Simulation summary

r2SCAN meta-GGA run on CrNbSi (space group P-62m, #189) finished: V/N = 15 A^3/atom
r2SCAN meta-GGA run on Pd6Te (space group R-3m, #166) finished: V/N = 16 A^3/atom
r2SCAN meta-GGA run on Be7Co4SiTi3 (space group Immm, #71) finished: V/N = 10 A^3/atom
r2SCAN meta-GGA run on AlGeNi4Zn2 (space group I4/mmm, #139) finished: V/N = 12 A^3/atom